transition-state theory on ωB97M-V//r2SCAN+rVV10 run on a-SiO₂ with a surface OH coverage of 4.1 per nm², reaction O-H* + Hf(OtBu)4 → O-Hf(OtBu)3* + tBuOH (Hf(OtBu)4 = tetrakis(tert-butoxo)hafnium) at a full inhibitor layer of bis(dimethylamino)dimethylsilane (bound by SiMe2(NMe2)2 + H* → SiC4H12N* + C2H7N; 2.1 per nm²), less one molecule per cell,, 1.45 nm² supercell, gas pressure 10 Pa (remark: not checked against measurements; crowded by its periodic images; one patch of a glass that a learned potential made; the reference layer relaxed to a lower form; the slab has a lower form; with estimated vibrations) finished: log10 of the site-normalized net reaction rate in s⁻¹ at 150 °C, with competing channels neglected = 3.0, log10 of the site-normalized net reaction rate in s⁻¹ at 250 °C, with competing channels neglected = 1.4, log10 of the site-normalized net reaction rate in s⁻¹ at 350 °C, with competing channels neglected = 0.3